Mo, (110)-oriented film, roughly 9 Å in thickness, outermost Mo sites occupied by W by DFT (PBE) → density of states within about 0.2 eV of the Fermi energy 0.710 states/eV per atom
monoclinic Ag-Cu-Al compound Ag2CuAl [No. 8] by DFT-LDA → density of states within about 0.2 eV of the Fermi energy 0.269 states/eV per atom, average Fermi velocity 10.40 10⁵ m/s